Simulation summary

Task: estimate the DFT (r2SCAN) result for In2Ga2P3Bi (R3m).
Answer: theoretical density 5.400 g cm⁻³, mean nearest-neighbour (NN) spacing 2.501 Å, lattice constant a 4.172 Å, c-axis length 41.07 Å and mean Bi-site bond distance (CN = 4) 2.665 Å

Q: What does PET-OMAD-S (machine-learned potential) give for AlZrC2 (P4/mmm)?
A: The formation energy from the elements is -0.02 eV/atom.